compound  space group  case  method  work function [eV]
Mg2In  P-62m  (30-32) surface  r2SCAN meta-GGA  3.77
orthorhombic Y3Ag  Pnma  (230) surface  r2SCAN meta-GGA  3.11
cubic HfZn  Pm-3m  (310) surface  r2SCAN meta-GGA  3.96
cubic Ta6AlSb  Pm-3  (111) surface  r2SCAN meta-GGA  3.86
tetragonal MgGa  I41/a  (130) surface  r2SCAN meta-GGA  3.74
orthorhombic TbAgGa2  Cmcm  (131) surface  r2SCAN meta-GGA  3.94
orthorhombic La2ZnGa3  Fmmm  (102) surface  r2SCAN meta-GGA  3.58
tetragonal MnCuAl2  I4/mmm  (112) surface  r2SCAN meta-GGA  4.41
tetragonal vanadium dihydride  I4/mmm  (101) surface  r2SCAN meta-GGA  4.30
MnCo5  Cmmm  (311) surface  r2SCAN meta-GGA  4.76
hexagonal WFe2  P63/mmc  (21-30) surface  r2SCAN meta-GGA  4.28
Sr2Rh  Fm-3m  (331) surface  r2SCAN meta-GGA  2.59
MnB  Cmcm  (111) surface  r2SCAN meta-GGA  4.84
Ti3Pt  Pm-3n  (221) surface  r2SCAN meta-GGA  3.65
orthorhombic Ta3AlC  Cmcm  (010) surface  r2SCAN meta-GGA  4.32
tetragonal Ir3Si  I4/mcm  (103) surface  r2SCAN meta-GGA  5.03